Computed values

formula & system & method & remark & solute-induced change in the work of separation per solute atom in the Rice-Wang model, lowest-energy site on either fracture surface (negative = embrittling) [eV] & W$_{sep}$(segregated) − W$_{sep}$(clean), solute at the lowest-energy site on either fracture surface [J/m^2] \\
\hline
Ta at the Σ13 (510)[001] symmetric tilt grain boundary in fcc Cu & one solute atom per 0.98 nm² & DFT-r2SCAN & only its sign was checked against measurements & 0.76 & 0.12 \\